Computed values

Compound & Space group & System & Theory & Remark & Result \\
\hline
hydroxylated m-ZrO$_2$(-111), bridging OH coverage 4.5 nm⁻² & - & reaction O-H* + MoO2Cl2 → O-MoO2Cl* + HCl at a full inhibitor layer of (dimethylamino)trimethylsilane (bound by SiMe3(NMe2) + H* → SiC3H9* + C2H7N; 3.0 per nm²), surface cell area 1.33 nm², p = 10 Pa & transition-state theory on ωB97M-V//r2SCAN+rVV10 & not checked against measurements; from a constrained structure, not a true saddle; the top may be a constrained point on the way into the layer; with estimated vibrations & lg(r$_{net}$ / s⁻¹) per site, competing pathways excluded, T = 250 °C -10.0; lg(r$_{net}$ / s⁻¹) per site, competing pathways excluded, T = 400 °C -8.1; lg(r$_{net}$ / s⁻¹) per site, competing pathways excluded, T = 550 °C -6.8 \\
shorted FeCAP made of (001)-oriented Pca21 Hf$_{0.5}$Zr$_{0.5}$O$_2$ and W(110) electrodes & - & abrupt single-domain model, ordered alloy of 8 cation layers, bcc W coherently strained to the film, cubic fluorite as the polarization reference, 1/2 ML of N added at the top interface (1 ML = one per outermost cation) & RPBE on r2SCAN+rVV10 geometries & not checked against measurements & difference in electron barrier height averaged over both contacts (upward minus downward polarisation) -0.12 eV; energy difference between the two polarisation directions (upward minus downward) 0.04 J/m² \\
tetragonal SrTiO$_3$ & #140 & substitutional Mg impurity at the Ti site, charge -1, spin 1/2, about C1 symmetry, nucleus: O with 1 Ti at 1.95 Å, 1 Mg at 2.10 Å and 2 Sr at 2.57 to 2.61 Å, with the most spin & r2SCAN on HSE06 geometries & this charge is never the stable one; some of the distortion may be the host's own; in a test radical the isotropic part was over 25% off the all-electron value & ¹⁷O hyperfine coupling (A$_{xx}$ + A$_{yy}$ + A$_{zz}$)/3 -59.9 MHz; ¹⁷O anisotropic HFCC A$_{aniso}$ (A∥ = A$_{iso}$ + 2A_aniso) -70.1 MHz \\
aqueous Si-O scission with HF$_2$⁻ as the etching species (Si(OH)F$_2$-OSiH$_3$ cluster for SiO$_2$) & - & 1 further explicit water, etchant at 1 mol/L, associative path & ωB97M-V/C-PCM//B3LYP-D4 & this method missed its lab check; with so few waters the separated reactants lie too high, so the etchant seems too reactive & Gibbs free energy of activation ΔG‡ at 25 °C for the greatest climb from the reactants or any previously reached minimum 43.9 kJ/mol; per-bond log10 TST rate (rate in s⁻¹) for 1 M etchant at T = 25 °C 5.1 \\